DFT results

| Crystal | Space group | Functional | Remark | Maximum zone-center phonon frequency (no LO-TO splitting) [cm-1] |
|---|---|---|---|---|
| RbCaSbCl6 | P312 | PET-OMAD-S+D3(BJ) (machine-learned potential) | doubtful: it relaxed to a cell whose proportions differ from the given one's by over 8%; without LO-TO splitting | 260 |